Calculated properties

r2SCAN molecular dynamics run on rearranged form of amorphous SiO2 with F, one impact of a neutral 25 eV Ar atom, incident along the normal, aimed at a point 0.1 Å from the highest atom, which is F, on a line that passes 0.10 Å from F 0.8 Å above the top and 1.02 Å from Si 0.4 Å below the top, slab at 0 K (remark: one trajectory, not a mean; a learned potential made the glass) finished: minimum projectile–F distance along the trajectory = 1.54 Å, minimum projectile–O distance along the trajectory = 2.68 Å, minimum projectile–Si distance along the trajectory = 2.68 Å